{"formula": "Ga-Zn-O in the amorphous phase (Ga:Zn at. ratio 5:1)", "case": "O atom (bonded to 3 Ga; to 3 Ga and 1 Zn without the defect; 2.64 Å from the defect) at interstitial H (charge +1; as a hydroxyl; nearest metals Ga at 2.3 Å, Ga at 2.5 Å, Zn at 2.6 Å, Ga at 2.6 Å and Zn at 3.1 Å)", "xc": "r2SCAN", "remark": "not checked against measurements; a learned potential made the glass; without the cell's charged background, about 0.2 eV higher per unit of positive charge; with the core hole its sign may differ", "initial-state contribution to the O 1s binding energy shift from the average over O atoms in the defect-free film [eV]": 0.59, "defect-induced initial-state shift in the O 1s binding energy of the same atom [eV]": 0.07}
{"formula": "Si vacancy with added 4 H near the interface of SiO2 on the polar faces of 4H-SiC", "case": "0.7 Å from the SiO₂/4H-SiC(0001) Si-face interface (interface 1), on the 4H-SiC side", "xc": "HISS", "remark": "one site in one model; the defect moves or rebonds away from this site; includes a wider rearrangement of the stack; not checked against measurements", "energy of the passivation reaction with atoms taken from or returned to H₂ molecules, for a Fermi level in the middle of the 4H-SiC band gap (negative when exothermic) [eV]": -6.24}
{"formula": "diamond(100)-(2×1), with one H on each dimer atom", "case": "etch step (*C)2(*CH)CH + CH3(g) → (*C)2(*CH)C• + CH4(g) (CH3• taking H), 1.01 nm² cell", "xc": "HSE06-D3(BJ)//r2SCAN+rVV10", "remark": "its k-points omit Γ, so the gap may be too wide", "lowest unoccupied energy level of the slab relative to vacuum after the reaction step and removal of any gaseous product [eV]": -1.46}
{"formula": "previously adsorbate-free (110) face of rutile-structure GeO₂ in which 2 fluorine atoms take the place of each of 3.7 oxygen atoms per nm²", "case": "removal of one surface atom as GeF4(g), periodic surface cell, 1.07 nm² in area", "xc": "HSE06//r2SCAN+rVV10", "remark": "not checked against measurements; an upper bound; sensitive to the slab's thickness", "energy cost of removal at the easiest site found, with any ligands abstracted from the surface [eV]": 2.75}
{"formula": "bare AlN(10-10)", "case": "Si atom (bonded to 3 H and N, and to N of the surface) of intact adsorbed SiH3(NMe2), coverage 1.08 per nm²", "xc": "r2SCAN+rVV10", "remark": "at best metastable, as a reacted form is lower", "min. Si-H bond distance [angstrom]": 1.49, "maximum Si–H bond length [angstrom]": 1.69, "silicon–nitrogen bond length [angstrom]": 1.99, "Si–N(surf) bond length [angstrom]": 1.85, "height relative to the topmost heavy atom of the surface before adsorption [angstrom]": 1.7}
{"formula": "pristine (111) facet of Ni", "case": "ordered monolayer of the amine C18H39N (R-NH2 → RNH2*, R = octadecyl), surface density 5.5 molecules per nm², 2 in each cell", "xc": "rev-vdW-DF2", "remark": "not checked against measurements", "reaction energy per molecule relative to the uncoated surface and gas-phase molecules (negative = favorable) [eV]": -2.20, "area-normalized reaction energy with respect to the uncoated substrate and the vapor (negative values favorable) [eV/nm²]": -12.1, "work function of the bare surface [eV]": 5.36}
{"formula": "Mn on the Al site at the Σ11 (113)[11̄0] symmetric tilt grain boundary in L1_2 Al₃Sc", "case": "solute swapped for an Al atom 1.4 Å from the plane of the boundary, one per 1.11 nm² of boundary area", "xc": "r2SCAN", "remark": "not checked against measurements", "E_seg vs. substitutional solute in bulk Al₃Sc (E_seg < 0: segregation favored) [eV]": 0.01}
{"formula": "a Ga dangling bond (backed by three N) near the interface of Si3N4 on GaN(1-100)", "case": "0.6 Å into the GaN from interface 1, Fermi level at the VBM of GaN, against H2 molecules", "xc": "HISS", "remark": "one site in one model; not checked against measurements", "E^f (q = +1), H-passivated site as reference [eV]": -2.59, "E^f (q = 0), H-passivated site as reference [eV]": 0.89, "E^f (q = -1), H-passivated site as reference [eV]": 5.08}
{"formula": "RuO2", "sg": "P42/mnm", "case": "rutile-type structure, in tension along [110], other stresses relaxed", "xc": "r2SCAN", "remark": "run without spin, though a magnetic state lies lower at the highest stress; past the peak, where the crystal may have given way; past the first instability in r2SCAN", "d(Ru–O) of the most stretched bond at tensile strain ε = 9.7% [angstrom]": 2.027}
{"formula": "monoclinic HfO₂(1̄11) with oxygen replaced by sulfur at 5.3 per nm², starting from the clean surface", "case": "recoil ejection of HfS3 from the surface, 17.5 eV recoil along the outward surface normal applied to HfS₃ as a unit, bridging ligands included, 3 Hf-O and 5 S-Hf surface bonds, Hf 1.44 Å beneath the topmost atom, 1.31 nm² supercell, T = 0 K, single MD trajectory, fragment taken as the kicked atoms with any ligands carried along, less any that detached", "xc": "r2SCAN molecular dynamics", "departing fragment's kinetic energy normal to the surface at 176.72 fs [eV]": 1.72, "departing fragment's kinetic energy normal to the surface at 194.71 fs [eV]": 1.79, "departing fragment's kinetic energy normal to the surface at 223.99 fs [eV]": 1.54, "departing fragment's kinetic energy normal to the surface at 271.9 fs [eV]": 1.36}
{"formula": "SrTiO₃/BaZrO₃ superlattice (perovskite structure, (111) orientation)", "case": "period of 2 + 2 cation planes, relaxed to zero stress, space group P1, axes apc ≤ bpc ≤ cpc", "xc": "LDA", "remark": "not checked against measurements; functionals disagree on how polar it is; omits the quantum motion that keeps real SrTiO3 non-polar", "average polar displacement of Ti along a [angstrom]": 0.017, "mean Ti polar displacement along the b axis [angstrom]": 0.000, "average polar displacement of Ti along c [angstrom]": 0.005}
{"formula": "a-InGaZnO₄ (low density, 5.53 g/cc)", "case": "O atom (of those within 4 Å) whose 1s level changes most at interstitial H (charge -1)", "xc": "r2SCAN ΔSCF", "remark": "not checked against measurements; a learned potential made the glass; without the cell's charged background, about 0.2 eV higher per unit of positive charge; some sites include a lasting rearrangement of the glass; most sites probably have a lower form", "average O 1s binding energy shift of 32 sites with respect to the O average in the defect-free film [eV]": -0.42, "Eb(O 1s, lowest of 32 sites) − Eb(O 1s, defect-free film mean) [eV]": -1.10, "Eb(O 1s, highest of 32 sites) − Eb(O 1s, defect-free film mean) [eV]": 0.19}
{"formula": "In1 P1", "case": "C incorporated on the P sublattice paired with C incorporated on the P sublattice (C_P–C_P), charge +1, spin 1/2, about Cs symmetry, nucleus: P with 4 In at 2.55 to 2.57 Å, 2.55 Å from the atom with the most spin, mean of 2 alike", "xc": "DD-PBE0 on HSE06 geometries", "remark": "this charge is never the stable one; the isotropic part lacks core polarization", "³¹P Fermi contact hyperfine constant [MHz]": 74.2, "³¹P anisotropic hyperfine coupling constant b (A∥ = a + 2b) [MHz]": 12.9}
{"formula": "amorphous multicomponent oxide with In, Ga and Zn cations in a mole ratio of 3:2:1", "case": "O atom (bonded to 3 In and 1 Zn; 3.88 Å from the defect) at interstitial H (charge +1; as a hydroxyl; nearest metals Ga at 2.5 Å, In at 2.6 Å, Ga at 2.6 Å, In at 2.7 Å and In at 2.8 Å)", "xc": "LAK on r2SCAN geometries", "remark": "such values missed their lab check; a learned potential made the glass", "electric quadrupole coupling constant C_Q of the O-17 nucleus [MHz]": 2.48}
{"formula": "amorphous Ga-Zn oxide (Ga:Zn = 1:5)", "case": "Zn atom (bonded to 4 O; 2.56 Å from the defect) at interstitial H (charge -1; as a hydroxyl; nearest metals Zn at 2.3 Å, Zn at 2.4 Å, Zn at 2.6 Å, Ga at 2.6 Å and Zn at 2.6 Å)", "xc": "r2SCAN", "remark": "such values missed their lab check; a learned potential made the glass; metals trap two of the electrons, and in HSE06 such forms are almost never as stable as charge +1; includes a lasting rearrangement of the glass", "⁶⁷Zn NMR quadrupolar coupling parameter C_Q [MHz]": 21.3, "electric-field-gradient (EFG) asymmetry η": 0.32}
{"formula": "reaction (CH3)2NNH2* → N(CH3)2* + NH2* on Mo(110) precovered with 4.5 N(CH3)2 per nm²", "case": "slab area 1.12 × 10⁻¹⁴ cm² per cell", "xc": "RPBE//rev-vdW-DF2", "remark": "the layer rearranges into a higher form than its reference, and a lower one may exist; any barrier to entering the layer is left out; only an estimate, as no saddle converged", "apparent activation barrier, referenced to the gas-phase reactant [eV]": 1.54}
{"formula": "α-cristobalite SiO2(101) with 4.9 single silanols per nm²", "case": "reaction O-SiH(NMe2)2* + glycol → O-SiH(NMe2)(OCH2CH2OH)* + HNMe2 (co-reactant's ligand exchange; following O-H* + SiH(NMe2)3 → O-SiH(NMe2)2* + HNMe2; the grafted Si is bonded to one O of the surface), 1.63 nm² cell", "xc": "r2SCAN+rVV10", "post-reaction bond distance R(Si-O) of the newly formed bond [angstrom]": 1.68, "post-reaction bond distance R(H-O) of the newly formed bond [angstrom]": 0.97}
{"formula": "rutile GeO₂ (P42/mnm) containing 7.5×10²⁰ cm⁻³ substitutional Ta on Ge sites (2.08% site fraction)", "case": "without spin-orbit coupling, periodic arrangement of neutral dopant atoms, undoped bulk r2SCAN cell dimensions", "xc": "LAK on r2SCAN geometries", "remark": "not checked against measurements; dopant states pin the Fermi level, so the carrier count is an estimate", "second-lowest minority-spin Ta d conduction-band level, mean energy above the VBM [eV]": 5.74, "minimum of the second-lowest minority-spin Ta d-derived conduction-band level relative to the valence band maximum [eV]": 5.68, "top of the second-lowest minority-spin d level of Ta in the conduction band relative to EV [eV]": 5.79, "occupied fraction of the second-lowest minority-spin Ta d-like level in the CB [%]": 0.0, "Ta site share of the second-lowest spin-minority Ta d resonance in the conduction band [%]": 71}
{"formula": "bare Si(100), with buckled dimers (p(2×2))", "case": "band of the antisymmetric C-H stretch of CH3 bonded to N (mixed with the C-H stretch of CH3 bonded to N; the lower in wavenumber of 2 such; 2 modes per cell) at the reacting site after the step HfCp(NMe2)3 → Hf(C5H5)(NMe2)2* + NMe2*, 1.2 nm² cell", "xc": "rev-vdW-DF2", "remark": "the product may have lower forms", "mean bond length ⟨r⟩ of the stretching bonds [angstrom]": 1.109}
{"formula": "Ga-Zn-O in the amorphous phase (Ga:Zn at. ratio 1:2)", "case": "O atom (neighbours Ga at 1.83 Å (which has 4 O), Zn at 1.90 Å (3 O), Zn at 2.01 Å (4 O); 2.82 Å from the defect) at an O vacancy (charge 0; the missing O was bonded to 1 Ga and 3 Zn; nearest metals Zn at 1.5 Å, Ga at 1.7 Å, Zn at 2.0 Å, Zn at 3.1 Å and Zn at 3.2 Å)", "xc": "r2SCAN with half a core hole", "remark": "such values missed their lab check; a learned potential made the glass", "chemical shift of the O K absorption edge onset vs. the same atom with the defect absent [eV]": -1.25, "O K-edge XAS centroid shift vs. the same atom in the defect-free structure [eV]": -0.11}
{"formula": "one Zr atom on free-standing monolayer 1T-TiS2 with one S vacancy in the upper face", "xc": "RPBE on r2SCAN+rVV10 geometries", "remark": "not checked against measurements; the atom pulls one of the sheet's from its place; assumes that the spin changes freely; a lower state that displaces an atom of the sheet isn't counted", "ΔE‡ for passage through the sheet from the most stable site [eV]": 1.17}
{"formula": "B1 N1", "case": "recoil event initiated on the nitrogen sublattice, hexagonal BN structure, atom with 3 B neighbours, 192 atoms at 0 K, lattice from r2SCAN+rVV10, recoil direction [-0.1 -0.52 0.62 1] (77° from a bond), passing 1.2 Å from the B atom 3.0 Å along the path, one run with a 24.8 eV recoil", "xc": "r2SCAN molecular dynamics", "recoil atom displacement after 2.43 fs [angstrom]": 0.45, "recoil atom displacement after 3.66 fs [angstrom]": 0.66, "recoil atom displacement after 5.54 fs [angstrom]": 0.98, "recoil atom displacement after 8.2 fs [angstrom]": 1.39, "recoil atom displacement after 11.98 fs [angstrom]": 1.88, "recoil atom displacement after 17.67 fs [angstrom]": 2.42}
{"formula": "ligand exchange between [Hf(OH)₆]²⁻ and C₆H₅NO₂ in water (yielding [Hf(C₆H₄NO₂)(OH)₅]²⁻ + H₂O)", "case": "ligand, in any protonation state: picolinate", "xc": "r2SCAN-D4/SMD//B3LYP-D4 with 12 explicit outer waters", "remark": "not checked against measurements, and ωB97M-V/SMD's mean absolute error on binding constants is 2.5 log units; a structure keeps a stray imaginary mode", "log_10 K (25 °C)": 4.5}
{"formula": "rutile TiO₂ with 1 Zn substituting for Ti and 1 Zn interstitial per 16 formula units", "case": "energetically most favorable arrangement found, stress-free monoclinic cell (Cm)", "xc": "DD-PBE0 on r2SCAN+rVV10 geometries", "remark": "not checked against measurements; the rutile cell can't hold a distortion that may lower it", "computed band gap [eV]": 3.1}
{"formula": "3C-SiC (F-43m) with Tl on 3.12% of the C sites (1.5×10²¹ cm⁻³)", "case": "periodic array of neutral dopants, at the undoped r2SCAN lattice, no spin-orbit coupling", "xc": "r2SCAN", "remark": "not checked against measurements", "computed mean energy of the lowest minority-spin impurity band in the gap above the valence band edge [eV]": 1.62, "computed lower edge of the lowest minority-spin in-gap impurity band relative to the VBM [eV]": 1.48, "computed maximum energy of the lowest minority-spin defect band in the gap above the valence band edge [eV]": 1.97, "fractional occupancy of the lowest in-gap impurity band in the minority spin channel [%]": 98, "thallium share of the lowest minority-spin impurity-derived band in the band gap [%]": 29, "fraction of the lowest minority-spin in-gap impurity band localized on the neighbors of Tl [%]": 26}
{"formula": "orthorhombic Sb2Se3", "sg": "Pnma", "case": "interstitial F", "xc": "DD-RSH-CAM", "remark": "a lower state may be missing; this method missed its lab check", "(1-/1+) level relative to the valence band maximum [eV]": 0.40, "(1-/1+) level's depth below the conduction band minimum [eV]": 0.97}
{"formula": "amorphous multicomponent oxide with In, Ga and Zn cations in a mole ratio of 1:1:4", "case": "Zn atom (bonded to 4 O; 2.43 Å from the defect) at an O vacancy with one H 3.8 Å away (charge -1; as H on metal; the missing O was bonded to 1 In, 1 Ga and 2 Zn; the metals nearest to the vacant site are Zn at 1.6 Å, In at 1.6 Å, Zn at 2.1 Å, Zn at 2.4 Å and Ga at 2.9 Å)", "xc": "HSE06 on r2SCAN geometries", "remark": "such values missed their lab check; a learned potential made the glass; it may ionize in a larger cell; metals trap two of the electrons, and in HSE06 such forms are almost never as stable as charge +1", "⁶⁷Zn NMR quadrupolar coupling parameter C_Q [MHz]": 32.1}
{"formula": "GaN(0001) with 75% OH and 25% H₂O on the top-layer Ga sites", "case": "C atom (in C6H8N, which has no bond to the surface; bonded to 2 C and N) of reacted aniline (turned into C6H8N (with H from the slab, with no bond to the surface)), θ = 0.95 nm⁻²", "xc": "r2SCAN on r2SCAN+rVV10 geometries", "remark": "the slab has an unscreened polarization field; the surface is metastable, as it has a lower form; other products may be lower", "Q_Bader of C (ground state) [e]": 0.31, "net Bader charge of the core-ionized carbon atom, core-hole charge included [e]": -0.88, "ΔN_Bader of the adsorbate (core-hole state minus ground state, overestimates charge transfer)": 0.10}
{"formula": "bare (0001) surface of α-Al₂O₃", "case": "Cl atom (bonded to Sn; one of 2 alike) of intact adsorbed SnCl4, θ = 0.73 nm⁻²", "xc": "PBEsol ΔSCF on r2SCAN+rVV10 geometries", "remark": "its lab check passed, but had no case like this; partly dissociated, with a bond stretched by over 18%; at best metastable, as a reacted form is lower", "BE(Cl 2p3/2) relative to E_vac of the surface prior to adsorption (single-line experimental calibration) [eV]": 203.13}
{"formula": "4H-SiC", "case": "Ru incorporated on the Si sublattice (Ru_Si), 4H polytype, Si(h) site, q = +1, 1 unpaired electron, no phonon-carrier scattering, directionally averaged", "xc": "PBEsol (partly with r2SCAN force constants) + T-matrix and Boltzmann transport", "remark": "the same calculation in r2SCAN missed its lab check on dopants that give free carriers; the defect's scattering is probably a little low; leaves out scattering by the defect's spin or reorientation; rough, as it's largely extrapolated to long waves; rough, as its electronic state depends on the k-points; the force constants are rough; sensitive to a small gap between the defect's levels", "phonon heat conductivity for 1 × 10²¹ defects per cubic centimeter at room temperature [W/m-K]": 56.2}
{"formula": "reaction Ru(chd)(CO)3* → Ru(chd)(CO)2* + CO* on Al-terminated RuAl(100) precovered with 1.9 CH3CH(CH2)CH3 per nm²", "case": "1.61 nm² cell, chd: 1,3-cyclohexadiene", "xc": "r2SCAN+rVV10//rev-vdW-DF2", "remark": "the same calculation in rev-vdW-DF2 missed its lab check on clean surfaces' barriers; any barrier to entering the layer is left out; DFT didn't follow the whole path", "apparent activation barrier, referenced to the gas-phase reactant [eV]": -1.09}
{"formula": "rutile-structured TiO₂ with Bi-for-Ti and F-for-O substitutions (1 and 1, respectively, per 16-f.u. supercell)", "case": "lowest-energy arrangement found, fully relaxed cell, space group Fmm2, axes of the ideal rutile cell with a ≤ b", "xc": "PBEsol on r2SCAN+rVV10 geometries", "remark": "this method missed its lab check; the rutile cell can't hold a distortion that may lower it", "optical dielectric constant ε_opt (E ∥ a)": 6.93, "electronic dielectric constant ε∞ along b": 6.93, "optical dielectric constant along the c axis": 8.37}